## clean monoclinic HfO2(001) surface, surface Hf atom (bonded to 6 O; 0.8 Å below the adsorbate-free surface's top heavy atom) beside intact adsorbed acetic acid, coverage 0.95 × 10¹⁴ cm⁻²
PBEsol ΔSCF on r2SCAN+rVV10 geometries results
remark: its lab check passed, but had no case like this; the surface is metastable, as it has a lower form; at best metastable, as a reacted form is lower; a bond of the surface opens; less sure for a transition metal in a compound
XPS chemical shift of Hf 4f7/2 from the substrate component: 0.18 eV